Simulation summary

## low-density non-crystalline InGaZnO4 (mass density 4.75 g/cm³), O atom (bonded to 1 In, 1 Ga and 2 Zn; 2.70 Å from the defect) at an O vacancy (charge 0; the missing O was bonded to 1 In, 1 Ga and 2 Zn; nearest metals Zn at 2.1 Å, Ga at 2.2 Å, In at 2.3 Å, Zn at 2.4 Å and Zn at 3.0 Å)
r2SCAN meta-GGA results
remark: not checked against measurements; a learned potential made the glass; with the core hole its sign may differ
O 1s binding energy shift in the initial-state approximation, relative to the O mean in the pristine film: 0.15 eV
initial-state contribution to the O 1s binding energy shift, referenced to the same atom with no defect present: 0.08 eV